{"formula": "Si3CGe2", "sg": "I-4m2", "xc": "GFN1-xTB (tight binding)", "density of electronic states g(E) within roughly 0.4 eV on either side of the Fermi level [states/eV per atom]": 0.074}
{"formula": "ZrSnS2Se2", "sg": "P2/m, no. 10", "xc": "LDA", "formation energy per atom [eV per atom]": -0.9}